Simulation summary

Within PET-MAD-S 1.6 (machine-learned potential), N3NbTi2 (space group No. 71) (remark: without LO-TO splitting) is found to have a highest phonon wavenumber at q = 0 (without LO–TO splitting) of 554 cm^-1.

Ru4SnZn3 (space group No. 139) was studied in LDA (remark: without LO-TO splitting), where its highest phonon wavenumber at q = 0 (without LO–TO splitting) equals 250 cm^-1.

Bi3Ga4N (space group No. 221) was studied in GGA-PBEsol (remark: without LO-TO splitting), where its highest phonon wavenumber at q = 0 (without LO–TO splitting) equals 179 cm^-1.

Within GGA-PBEsol, LaIrCu (space group Imma) (remark: without LO-TO splitting) is found to have a highest phonon wavenumber at q = 0 (without LO–TO splitting) of 239 cm^-1.